formula	space group	case	method	lowest Γ-point phonon frequency excluding acoustic modes (imaginary reported as negative) [cm^-1]
ZrTaW₂Ge₂	P4mm	on the lattice of ZrTaV2Ge2	DFT-PBEsol	99.72
Ta3Cr2	I4/mmm	-	DFT-PBEsol	60.14
MnPt₅	Cmmm	-	DFT (r2SCAN)	93.24
Zn₃Al₂	I4/mmm	-	PET-OMAD-S (machine-learned potential)	47.32
OBr₂	I4₁/amd	-	rVV10	44.74
CaRu2Sb2	I4/mmm	-	hybrid DFT (HSE06)	112.6
ε-Mn₄N	-	-	HSE03	197.9
La3Mg2Ga	P-3m1	-	PET-MAD-S 1.6 (machine-learned potential)	11.08